Computed values

PtZn2Au [P4/mmm]; r2SCAN+rVV10+SOC (remark: doubtful: it includes the strain energy of another functional's geometry); energy of mixing from PtAu3 and PtZn3 in the P4/mmm structure -236.4 meV/atom
tetragonal PtZnAu2 [I4/mmm]; r2SCAN (remark: doubtful: the cell and its end members may not have kept one structure); energy of mixing from PtAu3 and PtZn3 in the P4/mmm structure -155.4 meV/atom